First-principles data

| Crystal | Symmetry | Case | Functional | Remark | Result |
|---|---|---|---|---|---|
| rhombohedral Cd₂Pb₃S₃Se₂ | R3̄m, #166 | - | HSE06 hybrid DFT | doubtful: it includes the strain energy of another functional's geometry | formation energy -0.57 eV/atom |
| triclinic C₅H₇N₁₁O₆ | P1̄, #2 | under 1 GPa | optB88-vdW | doubtful | mean electron effective mass 5.06 m_e |
| tetragonal CaPt₂ZnGa | P4/nmm, #129 | - | HSE06 hybrid DFT | - | density of states within about 0.2 eV of the Fermi level 0.296 states/eV per atom |
| tetragonal FeTi₂Ga₂ | P4/mbm, #127 | (001) biaxial strain, ε_∥ = +3%, ε_⊥ = 0 | r2SCAN meta-GGA | doubtful | density of states within about 0.2 eV of the Fermi level 0.650 states/eV per atom; spin polarisation near the Fermi level 10.63 %; largest spin moment on one atom 2.877 μB; energy relative to the unstrained cell 20.51 meV/atom; mean in-plane stress, positive in tension 7.166 GPa |
| orthorhombic KTl₃I₄ | Cmmm, #65 | - | SevenNet-0 (machine-learned potential) | - | shear modulus (Hill average) 3.11 GPa; Young's modulus (Hill average) 8.63 GPa; Poisson's ratio (Hill average) 0.389; longitudinal speed of sound in a polycrystal 1.802 km/s; transverse speed of sound in a polycrystal 0.768 km/s; elastic Debye temperature 72.29 K |
| tetragonal LaPtGaN | P4/nmm, #129 | +2.4% strain along the [100] axis, no transverse cell relaxation | MN12-L | - | density of states within about 0.2 eV of the Fermi level 0.298 states/eV per atom |
| BaZnSi | P63/mmc | +2.4% biaxial strain in the (10-10) plane | AM05 | - | density of states within about 0.2 eV of the Fermi level 0.325 states/eV per atom |
| δ-Al₃Ni₂ | - | - | r2SCAN meta-GGA | - | density of states within about 0.2 eV of the Fermi level 0.239 states/eV per atom |